Computed values

According to transition-state theory on PBEsol with r2SCAN+rVV10's prefactor, a single Al adatom at an A step (with a square microfacet), with Cu in every second site of its edge, of Al(111) (remark: the same calculation in r2SCAN+rVV10 missed its lab check on barriers; the added element's arrangement is assumed) has a jump rate per path parallel to the step at its foot, 25 °C of 140000 s⁻¹, a jump rate per path parallel to the step at its foot, 100 °C of 4.9e+06 s⁻¹, a jump rate per path parallel to the step at its foot, 250 °C of 2.9e+08 s⁻¹ and a jump rate per path parallel to the step at its foot, 400 °C of 2.8e+09 s⁻¹.
According to transition-state theory on RPBE with PBEsol's prefactor, a single Bi adatom at a B step (with a triangular microfacet) of Rh(111) (remark: the same calculation in r2SCAN+rVV10 missed its lab check on barriers) has a jump rate per path parallel to the step at its foot, 25 °C of 5800 s⁻¹, a jump rate per path parallel to the step at its foot, 100 °C of 270000 s⁻¹, a jump rate per path parallel to the step at its foot, 250 °C of 2.2e+07 s⁻¹ and a jump rate per path parallel to the step at its foot, 400 °C of 2.5e+08 s⁻¹.
At the transition-state theory on PBEsol level, an adsorbed Zn monomer at a type-B step (triangular microfacet) on Ti(0001) (remark: the same calculation in r2SCAN+rVV10 missed its lab check on barriers) shows a jump rate per path parallel to the step at its foot, 25 °C of 4.8e+08 s⁻¹, a jump rate per path parallel to the step at its foot, 100 °C of 2.6e+09 s⁻¹, a jump rate per path parallel to the step at its foot, 250 °C of 1.7e+10 s⁻¹ and a jump rate per path parallel to the step at its foot, 400 °C of 5e+10 s⁻¹.
According to transition-state theory on RPBE with PBEsol's prefactor, a single Pt adatom at a densely packed step edge of Nb(110) (remark: the same calculation in r2SCAN+rVV10 missed its lab check on barriers; the slab's magnetism may be an artefact) has a jump rate per path parallel to the step at its foot, 25 °C of 5200 s⁻¹, a jump rate per path parallel to the step at its foot, 100 °C of 270000 s⁻¹, a jump rate per path parallel to the step at its foot, 250 °C of 2.4e+07 s⁻¹ and a jump rate per path parallel to the step at its foot, 400 °C of 2.8e+08 s⁻¹.
According to transition-state theory on PBEsol with r2SCAN+rVV10's prefactor, a single Co adatom at a densely packed step edge of Ag(100) (remark: the same calculation in r2SCAN+rVV10 missed its lab check on barriers) has a jump rate per path parallel to the step at its foot, 25 °C of 13000 s⁻¹, a jump rate per path parallel to the step at its foot, 100 °C of 640000 s⁻¹, a jump rate per path parallel to the step at its foot, 250 °C of 5.7e+07 s⁻¹ and a jump rate per path parallel to the step at its foot, 400 °C of 6.8e+08 s⁻¹.
According to transition-state theory on r2SCAN+rVV10, a single Au adatom at a densely packed step edge of Ir(100) (remark: this method missed its lab check on barriers) has a jump rate per path parallel to the step at its foot, 25 °C of 260000 s⁻¹, a jump rate per path parallel to the step at its foot, 100 °C of 6.7e+06 s⁻¹, a jump rate per path parallel to the step at its foot, 250 °C of 2.7e+08 s⁻¹ and a jump rate per path parallel to the step at its foot, 400 °C of 2.1e+09 s⁻¹.
According to transition-state theory on PBEsol with r2SCAN+rVV10's prefactor, an adsorbed Mo monomer at a type-B step (triangular microfacet) on Re(0001) (remark: the same calculation in r2SCAN+rVV10 missed its lab check on barriers) has a jump rate per path parallel to the step at its foot, 25 °C of 1.9e+07 s⁻¹, a jump rate per path parallel to the step at its foot, 100 °C of 1.9e+08 s⁻¹, a jump rate per path parallel to the step at its foot, 250 °C of 2.8e+09 s⁻¹ and a jump rate per path parallel to the step at its foot, 400 °C of 1.2e+10 s⁻¹.